When the etch step (*N)2(*NH)SiF + HF(g) + H2O(g) → (*N)2SiF2···*NH2 + H2O(g) (HF adding across the Si-N back bond (to *NH), with H2O as the proton's relay; biaxially strained by +4%) on NH2/NH-terminated β-Si3N4(0001) (6.0 NH2/nm², 6.0 NH/nm²) (cell area 1.62 nm²) is calculated with rev-vdW-DF2//r²SCAN+rVV10 (remark: not checked against measurements), the co-adsorption energy of the two reactant molecules (negative if bound) is -1.30 eV.
We ran HSE06 ΔSCF on r²SCAN geometries on an Al dopant on a Zr site next to a C dopant on an O site in baddeleyite (ZrO2) (charge +3, on the O site with 3 Zr at 2.05 to 2.16 Å, atom: C with 2 O at 1.27 to 1.32 Å and 1 Al at 1.94 Å, part of the defect) (remark: such values missed their lab check) and found that its C 1s XPS chemical shift vs. interstitial C (q = +4) is -3.51 eV.
We ran HSE06 on r²SCAN geometries on an In atom (bonded to 5 O at 2.10 to 2.17 Å) in amorphous In-Ga-O with In:Ga = 2:1 (pristine, quenched model 7) (remark: such values missed their lab check, which had only other elements; a learned potential made the glass) and found that its quadrupole coupling constant C_Q of ¹¹⁵In is 231 MHz.
When a Ga atom (bonded to 5 O; 3.34 Å from the defect) at interstitial H (charge -1; as a hydroxyl; nearest metals Ga at 2.3 Å, Ga at 2.5 Å, In at 2.6 Å, Ga at 2.6 Å and In at 2.9 Å) in amorphous In-Ga-O with In:Ga = 1:1 is calculated with r2SCAN (remark: not checked against measurements; a learned potential made the glass; metals trap two of the electrons, and in HSE06 such forms are almost never as stable as charge +1; includes a lasting rearrangement of the glass; without the cell's charged background, about 0.2 eV higher per unit of positive charge; with the core hole its sign may differ), the ΔEB(Ga 1s, initial state) with respect to the pristine-film Ga average is 0.03 eV and the initial-state contribution to the Ga 1s binding energy shift, referenced to the same atom with no defect present is 0.14 eV.
When a F dopant on an O site next to a Zr dopant on a Hf site in baddeleyite-type HfO2 (charge -1, on the O site with 3 Hf at 2.04 to 2.14 Å, atom: F with 2 Hf at 2.15 to 2.24 Å, 1 Zr at 2.26 Å and 6 O at 2.46 to 2.78 Å, part of the defect) is calculated with HSE06 ΔSCF on r²SCAN geometries (remark: such values missed their lab check, which had only other elements), the F 1s BE shift referenced to the fluorine-on-oxygen defect with charge +1 is -0.82 eV.
When a Si dangling bond (backed by two N and one O) with added SH near the interface of Si2N2O on Si(001) (3.4 Å into the amorphous Si2N2O from interface 2) is calculated with HISS (remark: one site in one model; shallow levels aren't counted; a lower structure may be missing; its depth differs with its charge), the stable charge q for EV ≤ EF ≤ EC of Si is 0.00 e.
When a Tc dopant on an In site in bixbyite In2O3 (charge +3, spin 1/2, on the In site with 6 O at a mean 2.19 Å, about C2 symmetry, nucleus: In with 5 O at 2.08 to 2.20 Å, 3.48 Å from the atom with the most spin, mean of 2 alike) is calculated with DD-PBE0 on HSE06 geometries, the atomic spin population (Voronoi partitioning) is 0.001 electrons.
When the aqueous cleavage of the Si-O bond of Si(OSiH3)2(O⁻)-OSiH3 (a cluster model of SiO2 in an alkali) by F⁻ (extra explicit waters: 3, etchant: 1 M, mechanism: associative) is calculated with PBE0-D3(BJ)/SMD//B3LYP-D4 (remark: this method missed its lab check; continuum solvation is poor at so high a charge), the relative Gibbs energy of the pre-reactive complex (25 °C, separated reactants as zero) is 24.5 kJ mol⁻¹, the Gibbs free energy of the first transition state (Si-F bond formation) relative to the separated reactants at 25 °C is 74.7 kJ mol⁻¹, the G_rel of the intermediate (adduct, 25 °C, separated reactants as reference) is 53.7 kJ mol⁻¹ and the free energy of the product complex with respect to the isolated reactants at 25 °C is 43.8 kJ mol⁻¹.
When the band of the Si-O stretch of O bonded to Hf and Si (mixed with the Hf-O stretch of O bonded to Hf and Si; one mode per cell) at the reacting site before the step O-Hf(OMe)3* + H2S → O-Hf(OMe)2(SH)* + MeOH (earlier: Hf(OMe)4 monomer binds at O-H and loses OMe as MeOH) on hydroxylated α-cristobalite SiO2(101) (single silanols, 4.9 OH/nm²) (1.6 nm² surface cell) is calculated with r²SCAN+rVV10 (remark: not checked against measurements), the IIR per cell (E ⊥ surface) is 450 km/mol.
We ran DD-PBE0 on HSE06 geometries on a F dopant on an O site next to the Y vacancy in C-type Y2O3 (charge -1, spin 1/2, on the Y site with 6 O at a mean 2.28 Å, about C1 symmetry, nucleus: F with 3 Y at 2.26 to 2.41 Å, part of the defect, 5.05 Å from the atom with the most spin) (remark: this charge is never the stable one) and found that its ¹⁹F isotropic hfc constant is 0.02 MHz, its ¹⁹F axial hyperfine parameter (A∥ − a_iso)/2 is 0.56 MHz and its atomic spin population (Voronoi partitioning) is 0.000 electrons.
We ran HSE06 on r²SCAN geometries on a Zn atom (bonded to 4 O; 3.24 Å from the defect) at interstitial H (charge -1; as a hydroxyl; nearest metals Zn at 2.4 Å, Ga at 2.4 Å, Zn at 2.4 Å, Zn at 2.7 Å and Ga at 3.1 Å) in amorphous indium gallium zinc oxide with an atomic ratio of In:Ga:Zn = 2:1:3 (remark: such values missed their lab check; a learned potential made the glass; it may ionize in a larger cell; metals trap two of the electrons, and in HSE06 such forms are almost never as stable as charge +1; the sign means little, as η is near 1) and found that its QCC C_Q for Zn-67 is -17.8 MHz.
When an O atom (neighbours Ga at 1.81 Å (which has 4 O), In at 2.11 Å (6 O), In at 2.15 Å (5 O)) in amorphous indium gallium zinc oxide with an atomic ratio of In:Ga:Zn = 2:3:1 (defect-free, melt-quenched sample 8, broadened by 1 eV, energy scale aligned to the experimental peak of ZnO) is calculated with LAK with a full core hole on r²SCAN geometries (remark: not checked against measurements; a learned potential made the glass), the O K-edge absorption cross section at the 1st of 3 peaks is 1.19 Mb, the O K-edge XANES peak height (absolute cross section, 2nd of 3 peaks) is 0.69 Mb and the σ_peak (O K-edge XAS, peak 3 of 3) is 0.29 Mb.